Simulation summary

At the r2SCAN+rVV10 with HSE06 band edges level, a C vacancy (V_C) in C₆H₅Cl₂NaO₄S (P2₁/c, monoclinic) (site 4e at 0.42 0.07 0.75, in equilibrium with the phases into which the crystal would decompose) (remark: further charges may be stable) shows an E_form at the VBM (q = +1) of 0.24 eV and an E_form at the VBM (q = 0) of 0.62 eV.